Simulation summary

perovskite CaTiO3 with 1 La for Ca and 1 Sc for Ti in 8 formula units, one quasi-random cell, stress-free, space group P1 by r2SCAN+rVV10 (remark: not checked against measurements) → average Sc bond length 2.063 Å, shortest Sc bond length 2.049 Å, ECN of Sc 6, largest deviation of Sc from its ideal lattice site 0.02 Å, largest deviation of O from its ideal lattice site 0.52 Å